DFT results

compound	symmetry	system	method	remark	E_vac − E_VBM [eV]
Ca2LaSbO6	P21/c	(001) surface, ending in O over Ca, from the bulk band edges	hybrid DFT (HSE06)	-	5.68
MgHg2Cd2Se5	I-4m2	(1110) surface, ending in MgHg2Cd2Se5 over MgHg2Cd2Se5, from the bulk band edges	hybrid DFT (HSE06)	-	6.01
C24H28B2CaN16O2	P-1	(10-1) surface, ending in H over H and HN, from the bulk band edges	hybrid DFT (HSE06)	-	6.39
monoclinic CaGe2O5 (10-1) surface	-	terminated by a half layer of GeO2 over O, from the bulk band edges	DFT (r2SCAN)	-	7.12
K3Os(SO2)(CN)4·H2O (001) surface	P-1	terminated by 2 K over 2 N, from the bulk band edges	hybrid DFT (HSE06)	-	5.22
cubic Sr2Si (331) surface	-	terminated by Sr over Si, from the bulk band edges	hybrid DFT (HSE06)	-	3.12
ScVO8Se2 (011) surface	P2_1/c	terminated by a half layer of O over Se, O, O, a half layer of O and ScO, from the bulk band edges	hybrid DFT (HSE06)	-	8.06
MoInO4 (111) surface	Cmmm	terminated by O over O and InMo, from the bulk band edges	r2SCAN+U	-	6.00
CoEr6Br10 (010) surface	P-1	terminated by Br over Br and Er, from the bulk band edges	r2SCAN+rVV10	4f levels left out	4.05
antiferroelectric NaCN	Pmmn	(101) surface, ending in CN over Na, from the bulk band edges	hybrid DFT (HSE06)	-	7.81
marcasite LiO2 (010) surface	Pnnm	terminated by O over Li, from the bulk band edges	hybrid DFT (HSE06)	-	6.74
SnPbTe2 (10-14) surface	R3m	terminated by Te over Sn, from the bulk band edges	r2SCAN+rVV10	-	4.96
CrScSr3O6 (11-20) surface	R-3c	terminated by 2 Sr over 2 O, from the bulk band edges	r2SCAN+U	-	3.00
Ca2B6O11	P21/c	(001) surface, ending in BO (out of BO2) over B, O (out of BO2), O, BO, BO, CaO2, 2 O, BO, Ca, BO, BO, Ca, BO, 2 O, CaO2, BO, BO, O and BO2, from the bulk band edges	DFT (r2SCAN)	-	7.78
InGeS3	P-31m	(2-1-15) surface, ending in Ge0.5S1.5 (out of InGeS3) over InGe0.5S1.5 (out of InGeS3) and InGeS3, from the bulk band edges	hybrid DFT (HSE06)	-	6.56
ZnSrO2 (001) surface	Pnma	terminated by O over SrZn, from the bulk band edges	DFT (r2SCAN)	-	5.60